Computed values

[r²SCAN] CsCl-type SmTl, (111) slab, outermost layer a half layer of Tl, subsurface Sm: scalar surface stress ½ Tr f (positive if tensile) = 1.3 N/m
[r²SCAN+rVV10] monoclinic Cu(NH3)2Br (C2/c), (110) slab, outermost layer 2 H, subsurface Br: scalar surface stress ½ Tr f (positive if tensile) = 0.2 N/m
[r²SCAN] orthorhombic manganese arsenide (Mn3As) (Cmcm), (110) slab, outermost layer Mn, subsurface As: scalar surface stress ½ Tr f (positive if tensile) = 0.9 N/m
[r²SCAN] orthorhombic LuNiSn4 intermetallic (Cmmm), (130) slab, outermost layer a half layer of Sn, subsurface Sn and Sn: scalar surface stress ½ Tr f (positive if tensile) = 1.9 N/m
[r²SCAN+rVV10] triclinic yttrium ruthenium iodide (Y6RuI10) (P-1), (011) slab, outermost layer I, subsurface I, I, Y, Y and Y: scalar surface stress ½ Tr f (positive if tensile) = 0.0 N/m
[r²SCAN] Ti2Ga3 (P4/m), (100) surface, ending in half a plane of Ga over Ga and Ti: scalar surface stress ½ Tr f (positive if tensile) = 2.4 N/m
[r²SCAN] orthorhombic La5RuSn2 intermetallic (Pbam), (010) slab, outermost layer La, subsurface Sn: scalar surface stress ½ Tr f (positive if tensile) = 0.3 N/m
[r²SCAN+U+rVV10] alpha-CoC2O4·2H2O, (100) slab, outermost layer H, subsurface O: scalar surface stress ½ Tr f (positive if tensile) = 0.1 N/m
[r²SCAN] orthorhombic yttrium palladium silicide (Y3Pd2Si3) (Cmcm), (100) slab, outermost layer Y3Pd2Si3, subsurface Y3Pd2Si3: scalar surface stress ½ Tr f (positive if tensile) = 1.1 N/m
[r²SCAN+rVV10] tetragonal lead tin telluride (PbSnTe2) (P4/mmm), (100) slab, outermost layer a half layer of PbTe, subsurface SnTe: scalar surface stress ½ Tr f (positive if tensile) = 0.0 N/m
[r²SCAN] rhombohedral Li3In2 intermetallic (R-3m), (10-11) slab, outermost layer Li, subsurface In, Li and In: scalar surface stress ½ Tr f (positive if tensile) = 1.1 N/m
[r²SCAN] orthorhombic barium palladium germanide (Ba2Pd5Ge4) (Cmce), (110) slab, outermost layer Pd, subsurface Ge and Ba: scalar surface stress ½ Tr f (positive if tensile) = 1.7 N/m
[r²SCAN+rVV10] monoclinic InGeS3 (C2/m), (100) slab, outermost layer S, subsurface S and InGe: scalar surface stress ½ Tr f (positive if tensile) = 0.1 N/m
[r²SCAN] MgCo2Si (P4/mmm), (100) surface, ending in half a plane of MgSi over 2 Co: scalar surface stress ½ Tr f (positive if tensile) = 1.8 N/m
[r²SCAN+rVV10] monoclinic C16H14CaN2O4 (C2/c), (110) slab, outermost layer a half layer of H, subsurface H: scalar surface stress ½ Tr f (positive if tensile) = 0.1 N/m
[r²SCAN] rhombohedral Sc4Pd2AuZn intermetallic (R-3m), (0001) slab, outermost layer a half layer of Au, subsurface Sc: scalar surface stress ½ Tr f (positive if tensile) = 1.9 N/m
[r²SCAN+rVV10] hexagonal lanthanum palladium antimonide (La2PdSb2) (P63mc), (10-10) slab, outermost layer Sb (out of La2Sb), subsurface 2 La (out of La2Sb) and Pd2Sb2: scalar surface stress ½ Tr f (positive if tensile) = 0.6 N/m
[r²SCAN] full-Heusler Ru2TiSn, (110) slab, outermost layer Ru2TiSn, subsurface Ru2TiSn: scalar surface stress ½ Tr f (positive if tensile) = 3.0 N/m
[r²SCAN+rVV10] rhombohedral TlSbTe2 (R-3m), (10-14) slab, outermost layer Te, subsurface TlSb: scalar surface stress ½ Tr f (positive if tensile) = -0.1 N/m
[r²SCAN] triclinic Fe2Co13 intermetallic (P-1), (02-3) slab, outermost layer Fe2Co13, subsurface Fe2Co13: scalar surface stress ½ Tr f (positive if tensile) = 2.7 N/m
[r²SCAN] BaNiSi2 (Pmmn), (010) surface, ending in Si over BaNi: scalar surface stress ½ Tr f (positive if tensile) = 0.6 N/m
[r²SCAN+rVV10] rhombohedral bismuth indium sulfide (BiInS2) (R-3m), (01-12) slab, outermost layer S, subsurface BiIn: scalar surface stress ½ Tr f (positive if tensile) = -0.1 N/m
[r²SCAN] tetragonal zirconium germanide (Zr5Ge4) (P41212), (100) slab, outermost layer Ge, subsurface a half layer of Zr and Ge: scalar surface stress ½ Tr f (positive if tensile) = 2.0 N/m
[r²SCAN] HfAu3 (Pmmn), (021) surface, ending in HfAu3 over HfAu3: scalar surface stress ½ Tr f (positive if tensile) = 1.8 N/m